First-principles data

1. Si(110) with a single hydrogen atom chemisorbed on each first-layer silicon atom, etch step (*Si)(*SiH)2SiH + H2O(g) + H2O(g) → (*Si)(*SiH)2Si(OH) + H2(g) + H2O(g) (H2O replacing H, with a second H2O as the proton's relay), computational cell spanning 1.25 nm² in the surface plane: rev-vdW-DF2//r²SCAN+rVV10 (remark: r2SCAN+rVV10 missed its lab check on barriers) reaction barrier measured from the adsorbed initial state 1.31 eV, transition state energy ETS referenced to the free reactants 0.82 eV, backward activation energy Ea,b (adsorbed products as reference) 1.73 eV
2. (0001) surface of β-Si3N4 covered by 6.0 NH2 and 6.0 NH per nm², reaction N-H* + N-SiCl3* → (N)2SiCl2* + HCl (later ligand exchange; following N-H* + SiCl4 → N-SiCl3* + HCl; the grafted Si is bonded to one NH of the surface), cell cross-section 1.50 nm² parallel to the surface: ωB97M-V//r²SCAN+rVV10 (remark: r2SCAN+rVV10 missed its lab check on barriers) activation energy 2.10 eV, energy barrier of the reverse surface reaction, from adsorbed products 1.75 eV
3. low-cristobalite SiO2(101) with 4.9 single silanol groups per square nanometre, reaction O-Sn(NMe2)3* + H → O-Sn(NMe2)2* + HNMe2 (ligand's removal by a hydrogen atom; following O-H* + Sn(NMe2)4 → O-Sn(NMe2)3* + HNMe2; the grafted Sn is bonded to one O of the surface), cell cross-section 1.63 nm² parallel to the surface: rev-vdW-DF2//r²SCAN+rVV10 (remark: not checked against measurements; a barrierless path may exist; a lower path may exist; the surface has already gained unpaired spins) activation energy with respect to the adsorbed reactant 0.73 eV, maximum uphill energy along the full pathway through desorption, from any state to any later one 0.83 eV
4. bare Si0.5Ge0.5(100), with buckled dimers (p(2×2)), reaction SiH3Me → SiH2Me* + H* (SiH3Me = methylsilane), 1.22 nm² cell: HSE06-D3(BJ)//r²SCAN+rVV10 (remark: r2SCAN+rVV10 missed its lab check on barriers; a lower path may exist; one random arrangement of the alloy) energy barrier with respect to the adsorbed state 0.48 eV, ΔETS (vs. separated reactants) -0.25 eV